With r²SCAN+rVV10 with HSE06 band edges, we obtain for Va_Ge in LaInGeS₄ in No. 4 a (−1/−2) thermodynamic transition level above the valence band edge of 0.56 eV and a (−1/−2) thermodynamic transition level below the conduction band edge of 1.61 eV.
With HSE, we obtain for O vacancy in ScIn(BO3)2 in R-3 a (+2/0) thermodynamic transition level above the valence band edge of 3.05 eV, a (+2/0) thermodynamic transition level below the conduction band edge of 2.93 eV, a (0/−1) thermodynamic transition level above the valence band edge of 5.45 eV, a (0/−1) thermodynamic transition level below the conduction band edge of 0.53 eV, a (−1/−2) thermodynamic transition level above the valence band edge of 5.45 eV and a (−1/−2) thermodynamic transition level below the conduction band edge of 0.53 eV.
With HSE, we obtain for N vacancy in Mg2GeSiN4 in Pmn21 (site 2a at 0 0.64 0.65) (remark: further charges may be stable) a (+2/+1) thermodynamic transition level above the valence band edge of 0.19 eV, a (+2/+1) thermodynamic transition level below the conduction band edge of 3.78 eV, a (+1/0) thermodynamic transition level above the valence band edge of 2.91 eV, a (+1/0) thermodynamic transition level below the conduction band edge of 1.06 eV, a (0/−1) thermodynamic transition level above the valence band edge of 3.32 eV and a (0/−1) thermodynamic transition level below the conduction band edge of 0.65 eV.
With r²SCAN+rVV10 with HSE06 band edges, we obtain for Mg on La's site in SrLaSbTe in R3m a (0/−1) thermodynamic transition level above the valence band edge of 0.03 eV and a (0/−1) thermodynamic transition level below the conduction band edge of 0.89 eV.
Calculations on Te vacancy in BaLaAuTeSe2 in Cmcm with DD-RSH-CAM (remark: further charges may be stable) yield a (+2/0) thermodynamic transition level above the valence band edge of 0.49 eV and a (+2/0) thermodynamic transition level below the conduction band edge of 1.44 eV.
With r²SCAN+rVV10 with HSE06 band edges, we obtain for Cr_Cu in BaCu₂GeSe₄ in No. 152 a (+1/0) thermodynamic transition level above the valence band edge of 0.68 eV and a (+1/0) thermodynamic transition level below the conduction band edge of 0.99 eV.
With r²SCAN, we obtain for Nb on Hf's site in monoclinic HfO2 in P21/c a (+1/0) thermodynamic transition level above the valence band edge of 3.15 eV and a (0/−1) thermodynamic transition level above the valence band edge of 3.76 eV.
With r²SCAN with HSE06 band edges, we obtain for C on N's site in orthorhombic MgSiN2 in Pna21 (site 4a at 0.11 0.16 0.42) a (+1/0) thermodynamic transition level above the valence band edge of 0.87 eV, a (+1/0) thermodynamic transition level below the conduction band edge of 4.66 eV, a (0/−1) thermodynamic transition level above the valence band edge of 2.09 eV and a (0/−1) thermodynamic transition level below the conduction band edge of 3.44 eV.
With HSE, we obtain for Nᵢ in chalcopyrite-type CuPN₂ a (+1/−1) thermodynamic transition level above the valence band edge of 1.44 eV, a (+1/−1) thermodynamic transition level below the conduction band edge of 1.85 eV, a (−1/−2) thermodynamic transition level above the valence band edge of 1.76 eV, a (−1/−2) thermodynamic transition level below the conduction band edge of 1.53 eV, a (−2/−3) thermodynamic transition level above the valence band edge of 2.84 eV and a (−2/−3) thermodynamic transition level below the conduction band edge of 0.45 eV.
Calculations on F_O in double perovskite Ba₂InTaO₆ with r²SCAN with HSE06 band edges (remark: further charges may be stable) yield a (+1/0) thermodynamic transition level above the valence band edge of 4.82 eV and a (+1/0) thermodynamic transition level below the conduction band edge of 1.06 eV.
With r²SCAN with HSE06 band edges, we obtain for Mg on La's site in La3CuO2S3 in Pnma (site 4c at 0.29 0.25 0.39) (remark: further charges may be stable) a (0/−1) thermodynamic transition level above the valence band edge of 0.12 eV and a (0/−1) thermodynamic transition level below the conduction band edge of 1.71 eV.
Calculations on O_N-Hᵢ in w-AlN with r²SCAN yield a (+2/0) thermodynamic transition level above the valence band edge of 1.81 eV.